Simulation summary

Calculations on splitting of CH<sub>2</sub>C(C)C(CHC)CHCHCC* into co-products CCHCCHCHCC* and CH<sub>2</sub>CC* on the (10-11) face of ruthenium with rev-vdW-DF2 (remark: this method missed its lab check) yield an energy barrier for the surface reaction from the adsorbed initial state of 0.73 eV.